Compound; System; Functional; Remark; ⁶⁹Ga quadrupolar coupling constant C_Q [MHz]; Asymmetry parameter of the electric-field-gradient (EFG) tensor; Voronoi spin population of the atom [electrons]; PAW-sphere s spin population of the atom [electrons]; p contribution to the site's PAW-sphere spin magnetisation [electrons]; N_d↑ − N_d↓ in the atom's PAW sphere [electrons]
wurtzite gallium(III) nitride; Ga vacancy defect adjacent to a N vacancy defect, charge +3, spin 3/2, about Cs symmetry, nucleus: Ga with 4 N at 1.93 to 1.95 Å, 1.93 Å from the atom with the most spin, mean of 2 alike; HSE06; "a state with opposed spins is lower; the ground state is unsure"; -9.46; 0.50; -0.004; -0.006; -0.011; 0.010